Crystal  Case  Method  Remark  E_a for desorption of the gaseous product (Arrhenius, 250 °C) [eV]  log10[k_des(product) (s⁻¹)] at 250 °C
a-SiO2 with an OH site density of 4.1 sites/nm²  reaction [C4H10O3P]* + Ru(chd)(CO)3 → [C4H10O3P]Ru(chd)(CO)2* + CO (Ru(chd)(CO)3 = tricarbonyl(1,3-cyclohexadiene)ruthenium) at a full inhibitor layer of butylphosphonic acid (bound by BuPO3H2 + OH* → PC4H10O3* + H2O; 3.4 per nm²), less one molecule per cell,, 1.45 nm² cell, gas at 10 Pa  transition-state theory on optB88-vdW//r2SCAN+rVV10  not checked against measurements; one patch of a glass that a learned potential made; the slab has a lower form; with estimated vibrations  0.25  11.1
a-HfO2 with an OH site density of 6.7 sites/nm²  reaction [C6H6N]* + Hf(MeCp)2Me(OMe) → Me* + [C6H6N]Hf(MeCp)2(OMe) (Hf(MeCp)2Me(OMe) = methoxo(methyl)bis(methylcyclopentadienyl)hafnium) at a full inhibitor layer of aniline (bound by aniline + OH* → C6H6N* + H2O; 4.2 per nm²), 1.19 nm² cell, gas at 10 Pa  transition-state theory on optB88-vdW//r2SCAN+rVV10  not checked against measurements; one patch of a glass that a learned potential made; with estimated vibrations  1.15  9.3